With r²SCAN, we obtain for the (0001) face of C8MgSi8 (space group R-3m) an ionisation energy of 2.74 eV.

Calculations on the (001) face of BrGe2ISi2 (space group P2/m) with r2SCAN+rVV10 yield an ionisation energy of 5.05 eV.